BN (F4̄3m, #216), hydrogen in an interstitial position, charge-state-specific ground-state geometry by hybrid DFT (HSE06) (remark: not checked against measurements) => ε(0/-1) − E_VBM at ΔV/V = +1.5% (hydrostatic) 3.973 eV, Ev-referenced 0/-1 charge-state transition energy at +2% biaxial strain in the (001) plane, most favourable orientation 3.816 eV, CTL (0/-1) from the valence band edge at -1% strain, [110] uniaxial loading, most favourable orientation 3.964 eV, CTL (0/-1) from the valence band edge at +1% strain, [110] uniaxial loading, most favourable orientation 3.988 eV
alpha-quartz SiO₂, pair made of a boron atom occupying a silicon lattice site and copper in an interstitial position, charge +1, spin 1/2, about C1 symmetry, nucleus: O with 2 Si at 1.68 to 1.69 Å and 1 Cu at 1.93 Å, 1.93 Å from the atom with the most spin by r²SCAN on HSE06 geometries => ¹⁷O quadrupole coupling constant 4.97 MHz, local spin population from Voronoi analysis 0.038 electrons
gaseous ZrF4(AsH3), name: (arsine)tetrafluorozirconium by binary-encounter-Bethe (BEB) theory on Hartree-Fock orbitals with an ωB97M-V threshold (remark: not checked against measurements; Hartree-Fock's electronic state may differ from DFT's) => Maxwellian-averaged ionization rate coefficient at an electron temperature of 2 eV 7.9e-17 m³/s, Maxwellian-averaged ionization rate coefficient at an electron temperature of 3 eV 9e-16 m³/s, Maxwellian-averaged ionization rate coefficient at an electron temperature of 5 eV 8.1e-15 m³/s, Maxwellian-averaged ionization rate coefficient at an electron temperature of 10 eV 5.5e-14 m³/s
pair of neutral S and Pd atoms in vacuum, lowest-energy state found, zero impact parameter, as a function of c.m. collision energy by scalar-relativistic LDA (remark: not checked against measurements) => r_min(E = 1000 eV) 0.550 Å, r_min(E = 3000 eV) 0.3764 Å
bare W(110), reaction Ru(tmm)(CO)3 → Ru(tmm)(CO)2* + CO* (Ru(tmm)(CO)3 = tricarbonyl(trimethylenemethane)ruthenium) at a full inhibitor layer of pyridine (bound by pyridine → C5H4N* + ½ H2; 4.7 per nm²), 1.48 nm² cell by rev-vdW-DF2//r²SCAN+rVV10 (remark: not checked against measurements; the inhibitors move aside, over an unknown barrier) => final-state energy with products adsorbed, relative to reactants at infinite separation 0.26 eV
a-Si₃N₄ slab terminated by NH₂ (4.3 nm⁻²) and NH (4.3 nm⁻²), tetrakis(dimethylamido)molybdenum adsorbed on a full inhibitor layer of acetic acid (bound by AcOH + NH2* → C2H3O2* + NH3; 4.3 per nm²), less one molecule per cell,, slab cell with a surface area of 1.16 nm² by transition-state theory on optB88-vdW//r²SCAN+rVV10 (remark: not checked against measurements; one patch of a glass that a learned potential made; the slab has a lower form; with estimated vibrations) => Arrhenius activation energy of molecular desorption at 250 °C 0.91 eV, 150 °C rate constant for desorption as the intact molecule, as log10(k/s⁻¹) 7.7, 250 °C rate constant for desorption as the intact molecule, as log10(k/s⁻¹) 9.8, 350 °C rate constant for desorption as the intact molecule, as log10(k/s⁻¹) 11.2
hydroxylated monoclinic ZrO2(001), with 7.5 bridging OH per nm², reaction O-H* + Hf(NEtMe)4 → O-Hf(NEtMe)3* + HNEtMe (first ligand exchange), 1.07 nm² cell by HSE06-D3(BJ)//r²SCAN+rVV10 (remark: r2SCAN+rVV10 missed its lab check on barriers; crowded by its periodic images) => transition-state energy above the adsorbed reactants 0.06 eV, transition-state energy relative to the separated reactants -2.43 eV, reverse energy barrier from the product state before desorption 0.26 eV
amorphous SiO2 with one OH group to six Si (modelled as Si36O75H6), reaction Si-O + NH3 → Si-NH2 + H-O of one molecule with one Si-O bond, at one 1.62 Å bond picked for a low product, with the attacked Si bonded to 4 O, and the leaving O to 2 Si at an angle of 152° to the bond by transition-state theory on r²SCAN+rVV10 (remark: not checked against measurements; the glass is a bond-switching model; rough, as the saddle's unstable mode wasn't resolved; no tunnelling or back reaction) => log₁₀ A (pre-exponential factor A in s⁻¹, with zero-point correction, 900 °C) 11.3
pair of neutral K and Te atoms in vacuum, different orbitals for different spins, lowest state found by scalar-relativistic ωB97M-V (remark: unlike r2SCAN's) => difference between the numbers of majority- and minority-spin electrons at 0.25 Å 3
amorphous MoO3 with 4.1 OH per nm² (a model of molybdenum's native oxide), reaction O-H* + MoO2Br2 → O-MoOBr2(OH)*, 1.46 nm² cell, gas at 10 Pa by transition-state theory on r²SCAN+rVV10 (remark: this method missed its lab check on sticking probabilities; an upper limit; from a constrained structure, not a true saddle; one patch of a glass that a learned potential made; with estimated vibrations) => log10 of the pre-exponential factor for the reaction from the adsorbed state in s⁻¹ at 250 °C 12.8, log10 k_fwd (k_fwd in s⁻¹, adsorbed reactant) at 250 °C 7.6
gallium incorporated at one lattice site of the aluminum plane that terminates the (001) surface of theta-phase CuAl₂ by rev-vdW-DF2 (remark: this method missed its lab check on pure metals; run without spin, though it may be magnetic) => ΔE for host + GaH₃(g) → host with Ga in place of one Al + 3/2 H₂(g) + Al(s) -1.62 eV, E_seg (vs. equivalent site 4.7 Å deep, negative when this site is preferred) -0.32 eV
a-InGaZnO₄ (cooling rate 3 K/ps), O atom (bonded to 4 In at 2.16 to 2.40 Å), defect-free quenched configuration #3 by DFT (r2SCAN) (remark: such values missed their lab check; a learned potential made the glass) => C_Q (e²qQ/h) of ¹⁷O 1.31 MHz, asymmetry parameter of the nuclear quadrupole interaction 0.40
PdSbSe (P213), r2SCAN structure by r²SCAN+SOC => specific Sharvin conductance, (001) plane 0.298 ×10¹⁵ S/m², specific Sharvin conductance, (110) plane 0.282 ×10¹⁵ S/m², specific Sharvin conductance, (111) plane 0.284 ×10¹⁵ S/m²
step in which adsorbed RhCl₃ and adsorbed Si react to give adsorbed RhCl₂ and adsorbed SiCl on Rh(111) by harmonic transition-state theory on rev-vdW-DF2 (remark: this method missed its lab check on barriers; the barrier may be too low, as DFT didn't follow the whole path) => 200 °C forward rate constant per site at unit coverages, log10(k/s⁻¹) 9.7, 300 °C forward rate constant per site at unit coverages, log10(k/s⁻¹) 10.1, 400 °C forward rate constant per site at unit coverages, log10(k/s⁻¹) 10.4, log10 kb (s⁻¹ per site, unit coverages) at 300 °C 7.1
Hf-doped SrTiO₃ perovskite (5 Hf replacing Ti per 8 f.u.), single stress-free SQS cell, P1, axes apc ≤ bpc ≤ cpc by r²SCAN+rVV10 (remark: not checked against measurements) => a-axis length 4.008 Å, b-axis length 4.015 Å, c-axis length 4.018 Å, V/Z 64.65 Å^3, mean bridging-anion bond angle between neighbouring octahedra 162.7 deg, max(abs(α − 90°), abs(β − 90°), abs(γ − 90°)) 0.1 deg
Mo(110)-(2×1) with 0.5 ML of O in threefold hollow sites, surface Mo atom (bonded to O and 10 Mo, and to O and C of the adsorbate; 1.2 Å below the adsorbate-free surface's top heavy atom; one of 2 alike) beside intact adsorbed CoCp(CO)2, 0.89 nm⁻² coverage by r²SCAN ΔSCF on r²SCAN+rVV10 geometries (remark: its lab check passed, but had no case like this) => Mo 3d5/2 binding energy (referenced to the Fermi level, calibrated to one measured line) 228.19 eV, Mo 3d5/2 core-level shift with respect to the substrate line 0.29 eV, initial-state contribution to the substrate-referenced molybdenum 3d5/2 binding-energy shift 0.38 eV, final-state relaxation term in BE(Mo 3d5/2) − BE(substrate Mo 3d5/2) -0.09 eV
conversion of an adsorbed C6 ring into an adsorbed C6 chain on the Si termination of TaSi₂(101̄2), chain-C6: a chain of bare carbon atoms, ring-C6: a ring of bare carbon atoms by harmonic transition-state theory on r²SCAN+rVV10//rev-vdW-DF2 (remark: the same calculation in rev-vdW-DF2 missed its lab check on barriers; the surface itself rearranges) => decadic logarithm of the forward rate coefficient in s⁻¹ at 200 °C 7.3, decadic logarithm of the forward rate coefficient in s⁻¹ at 300 °C 8.4, decadic logarithm of the forward rate coefficient in s⁻¹ at 400 °C 9.2, log10 of the reverse rate constant in s⁻¹ at 300 °C -0.8
a-In–Ga–Zn–O with cation ratio In:Ga:Zn = 4:2:3, O atom (bonded to 1 In, 1 Ga and 1 Zn; 2.89 Å from the defect) at interstitial H (charge -1; as H on metal; nearest metals In at 1.9 Å, In at 1.9 Å, Zn at 3.5 Å, Zn at 3.5 Å and In at 3.6 Å) by HSE06 on r²SCAN geometries (remark: such values missed their lab check; a learned potential made the glass; usually not the lowest form at this charge; includes a lasting rearrangement of the glass) => C_Q (e²qQ/h) of ¹⁷O 3.57 MHz
Si₂H₆ on O-precovered Ru(0001) (quarter monolayer, hcp hollows, 2×2 periodicity), coverage 0.99 per nm², reacted: split into 2 × SiH2 (on O and Ru) and 2 × H (on Ru), 2 Si-H and 1 Si-Si bonds opened by r²SCAN+rVV10 (remark: some Bader basins are ill defined) => net Bader charge on the adsorbate's original atoms 1.81 e
gas-phase ion-pair formation e⁻ + BuPO3H2 → CH3CHCH2CH2P(O)(OH)2⁺ (rearranged) + H⁻ + e⁻, parent molecule: butylphosphonic acid by B2GP-PLYP-D3(BJ)//ωB97X-D3(BJ) (remark: not checked against measurements) => 0 K thermochemical limit for the reaction 9.21 eV
anatase TiO₂:Al (2 Al replacing Ti, 1 O vacancy, 24-formula-unit cell), space group P2/m, lowest-energy configuration sampled, fully relaxed at zero pressure, a ≤ b in the parent anatase frame, single domain, strain held fixed, 0 K by r²SCAN+rVV10 with PBEsol's Born charges and ε∞ (remark: this method missed its lab check) => εr along b between E = −1 and +1 MV/cm 52.1, change in polarization along b on applying 1 MV/cm 4.52 μC cm⁻², stored energy density ∫E dP from 0 to 1 MV/cm along b 2.25 J/cm³
amorphous Al2O3 with 7.2 OH per nm², H2 adsorbed on a full inhibitor layer of (diethylamino)trimethylsilane (bound by SiMe3(NEt2) + H* → SiC3H9* + C4H11N; 2.7 per nm²), 1.11 nm² cell by r²SCAN+rVV10 (remark: one patch of a glass that a learned potential made; the slab has a lower form) => shortest distance from the molecule's H to the surface's Si 3.21 Å, Bader charge of the adsorbate 0.00 e
post-reaction complex in the gas-phase reaction of MoCl₅ with Si(OSiH₃)₃ to give MoCl₄ and SiCl(OSiH₃)₃, triplet; second reactant: a molecular model of an E′ centre, which is a threefold Si with an unpaired electron; surface modeled: silica by r²SCAN-D4//ωB97X-D3(BJ) (remark: not checked against measurements) => H_rel (298 K, separated reactants as zero) -308.6 kJ mol⁻¹
gaseous [Sn(OH)4]2 by PBE0-D3(BJ) => d_min(Sn-O), central atom to ligand 1.951 Å, largest Sn-O separation between central Sn and a ligand O 2.180 Å, intrinsic atomic orbital charge on the central Sn 1.86 e, Bader charge of the central Sn atom 2.54 e, separation of the two central atoms 3.409 Å
(In, Nb)-codoped t-HfO₂ (P42/nmc) with dopants on 3.12% and 3.12% of cation sites, respectively, 0 GPa, Hf₃₀InNbO₆₄ quasirandom supercell, single configuration by DFT-LDA (remark: not checked against measurements) => minimum pseudocubic lattice parameter 5.005 Å, intermediate-length cell edge in the pseudocubic setting 5.006 Å, length of the longest pseudocubic cell edge 5.113 Å
the reaction CN* → C* + N* on Si-terminated tetragonal MoSi2(112) by RPBE//rev-vdW-DF2 (remark: the surface itself rearranges; a much lower path may exist) => ETS − EIS, with the adsorbed reactant as initial state 2.33 eV
low-k organosilicate glass (SiCOH) with a 1:3 CH3:Si ratio (Si₃₀C₁₀O₅₅H₃₀ supercell), reaction Si-CH3 + NH3 → Si-NH2 + CH4 of one molecule with one Si-CH3 bond, for one representative 1.83 Å Si–C bond, attacked Si coordinated by 3 O and 1 C, leaving C by 3 H and 1 Si, at 109°, 111° and 112° to the breaking bond by rev-vdW-DF2 on r²SCAN+rVV10 geometries (remark: not checked against measurements; the glass is a bond-switching model) => initial-state energy (molecule next to the bond) referenced to the free gas and the bare glass -0.36 eV
H-loss channel forming CH₂⁻ in DEA to gaseous CH₃ by ωB97M-V//ωB97X-D3(BJ) (remark: not checked against measurements) => 0 K thermochemical limit for the reaction 4.06 eV
gaseous CF2Br, name: bromodifluoromethyl radical by B2GP-PLYP-D3(BJ)//ωB97X-D3(BJ) => adiabatic ionization potential 8.36 eV
gas-phase dissociation TaCl5(NCMe) → TaCl4(NCMe) + Cl, NCMe: acetonitrile by PBE0-D3(BJ)//ωB97X-D3(BJ) (remark: not checked against measurements) => ΔE_diss(0 K) 3.57 eV
ZrO₂:Ba,Mo (6.25 and 6.25 cat%, respectively) in the monoclinic P21/c phase, 0 GPa, Zr₂₈Ba₂Mo₂O₆₄ quasirandom supercell, single configuration by r²SCAN+rVV10 (remark: the monoclinic phase is strongly distorted) => mean static dielectric constant at fixed strain 24.6, lowest principal low-frequency permittivity at constant strain, electronic plus ionic 19.0, second-largest principal static permittivity at constant strain 26.7, largest eigenvalue of the static dielectric tensor at fixed strain 28.2
N-substituted 3C-SiC (F-43m) at a doping level of 1.8×10²¹ atoms/cm³ (3.7% of Si lattice positions), non-SOC calculation, ordered array of charge-neutral dopants, undoped r2SCAN cell parameters, dopant point group 3m by HSE06 on r²SCAN geometries (remark: not checked against measurements; the valence band edge is ill-defined) => ΔE_VBM (doped − undoped, lowest sublevel, maj. spin) -0.030 eV, spectral weight of the lowest level of the split valence band edge (majority spin) 64 %, shift due to doping of the second-lowest majority-spin level arising from the splitting of the valence band maximum (VBM) 0.183 eV, majority-spin spectral weight of the second-lowest level of the split valence band edge 18 %, shift on doping of the third-lowest level into which the valence band edge splits (majority spin) 0.544 eV, spectral weight of the third-lowest level into which the valence band edge splits (majority spin) 9 %